First-principles data

formula  symmetry  case  theory  remark  result  measured
A-site-ordered perovskite LaCu$_3$Ru$_4$O$_{12}$  -  -  r²SCAN  -  net magnetic moment μ 0.2 μB/atom  -
Ba4AlNbO8  Cmmm  -  HSE06  -  E$_{form}$ -2.9 eV atom⁻¹  -
Ca$_3$Ga$_{11}$  No. 71  -  r2SCAN+rVV10  -  E$_{form}$ -0.4 eV atom⁻¹  -
half-Heusler TiNiSb  -  (100) face, treated as non-magnetic  GGA-PBEsol  -  E$_{vac}$ − E$_F$ 4.2 eV  -
VPd$_6$Al  No. 123  -  GGA-PBEsol  -  elastic shear modulus 89 GPa; E-modulus 233 GPa  -
Dy$_2$MgTiO$_6$  No. 14  -  HSE06  4f levels left out  theoretical electronic band gap 5.1 eV  -
Ni$_3$RhGa$_4$  No. 123  (104) face, treated as non-magnetic  GGA-PBEsol  -  surface formation energy 1.3 J/m^2  -
Ag$_2$CdGeTe$_2$S$_2$  No. 5  -  r²SCAN  -  elastic shear modulus 15 GPa; E-modulus 41 GPa  -
Tb$_2$FeC$_4$  No. 72  -  r²SCAN  4f moments left out  net magnetic moment μ 0.0 μB/atom  -
Fe$_4$O$_5$  No. 87  -  r2SCAN+U  -  net magnetic moment μ 0.0 μB/atom  -
HfSb  No. 63  -  r2SCAN, from the optical spectrum  -  conduction-electron plasma energy 2.28 eV  -
Cu$_3$VTe$_4$  No. 215  -  r²SCAN  -  a-axis lattice thermal conductivity at 300 K (r2SCAN, phonon BTE) 6.37 W m-1 K-1; phonon thermal conductivity along b at 300 K from r²SCAN Boltzmann transport calculations 6.37 W m-1 K-1; lattice contribution to the c-axis thermal conductivity at 300 K from Boltzmann transport theory at the r2SCAN level 6.37 W m-1 K-1; r2SCAN BTE mean free path Λ$_{50}$ at 50% thermal conductivity accumulation at 300 K 99.7 nm; directionally averaged lattice thermal conductivity κ$_l$ at 300 K for a monoisotopic composition (Peierls–Boltzmann equation, r2SCAN) 6.51 W m-1 K-1; four-phonon scattering rate of heat-carrying phonons normalized to their total rate at 300 K (Boltzmann equation, r2SCAN functional) 11.9 %  -
CaNi3Al2  P6/mmm  -  r²SCAN  -  volume per atom 15 Å3/atom  -
ordered Ba$_{0.25}$Sr$_{0.75}$O  No. 221  -  Boltzmann equation in r2SCAN  -  Wigner coherence term as a fraction of the total lattice thermal conductivity at 300 K (r2SCAN, Boltzmann transport) 8.00 %; κ$_L$,max/κ$_L$,min at 300 K (r2SCAN, BTE) 1.00; lattice thermal conductivity along the least conductive direction at 300 K (BTE, r2SCAN) 4.01 W m-1 K-1; r2SCAN BTE mode-averaged phonon linewidth normalized by frequency at 300 K 5.70 %; average lattice thermal conductivity at 300 K (r2SCAN) 4.01 W m-1 K-1  -
AgSnSe$_2$  No. 141  -  r2SCAN+rVV10  -  elastic shear modulus 27 GPa; E-modulus 73 GPa  -
Ge  -  -  HSE06  -  theoretical minimum vertical gap between the valence and conduction bands 0.72 eV; crystallographic density D$_x$ 5.26 g/cm^3; energy above the lowest-energy combination of other phases -2 meV per atom  density 5.36 g/cm³ (diamond cubic)